DFT results

ωB97M-V//r²SCAN+rVV10 gives (cyclopentadienyl)tris(dimethylamido)hafnium adsorbed on methylated amorphous SiO2 (a model of SiOCH), with 2.8 Si-CH3 and 1.4 OH per nm² (1.45 nm² cell) (remark: not checked against measurements; one patch of a glass that a learned potential made; the slab may have a lower form) an energy of molecular adsorption, with negative values meaning bound of -1.04 eV.